Simulation summary

SevenNet-0 (machine-learned potential) predicts that Ba5SrS4O2 in C2/m (remark: doubtful: the cell and its end members may not have kept one structure) has an E_mix (ref. Ba5SrO6 and Ba5SrS6, both C2/m) of 80.69 meV atom⁻¹.